Computed values

When a Si dangling-bond defect (one Ge, one O and one Si neighbor) after Br addition near the boundary between HfO2/SiO2 and Si0.75Ge0.25(001) strained to the Si lattice parameter (distance into Si0.75Ge0.25 from interface 1: 0.6 Å (upper (001) face of Si0.75Ge0.25, SiO2 overlayer)) is calculated with DFT-HSE06 (remark: one site in one model; the site was built around H, so may be tight; a lower structure may be missing; not checked against measurements), the passivation reaction energy relative to Br2 molecules, with the Fermi level at Si0.75Ge0.25 midgap (negative if exothermic) is -1.79 eV and the passivation reaction energy (negative if exothermic) from HBr, releasing 1/2 H2 (Fermi level at mid-gap of Si0.75Ge0.25) is -1.25 eV.